Computed values

[HSE06] AlPtRuTi (110) surface (space group P4mm, tetragonal), 6.6 Å thick film (remark: doubtful: it includes the strain energy of another functional's geometry): E_surf = 1.83 J/m2
[r2SCAN] C2HfN2Nb3 (010) surface (space group Cm, monoclinic), 6.1 Å thick film (remark: doubtful: the cells may differ in a second way, such as a distortion that only some of them made, so their differences needn't come from the stated change): E_surf = 2.95 J/m2
[r²SCAN+rVV10] Cu7Ni3 (space group C2/m, monoclinic): ΔEf = 0.04 eV per atom
[r2SCAN] Ba5Ca (space group Amm2), neutral Ca vacancy, 36-atom cell: average outward relaxation of the first-neighbor shell around the defect = 0.015 Å, largest displacement magnitude among host-lattice atoms = 0.153 Å